DFT results

1. FeCoPdNi (space group No. 47): PET-OMat-S (machine-learned potential) Voigt–Reuss–Hill shear modulus 82.88 GPa, Young's modulus (Voigt–Reuss–Hill average) 215.5 GPa, Poisson's ratio from the Hill-averaged bulk and shear moduli 0.300, longitudinal acoustic velocity (polycrystalline average) 5.539 km/s, transverse acoustic velocity vT in polycrystalline form 2.962 km/s, elastic-constant Debye temperature TD 426.7 K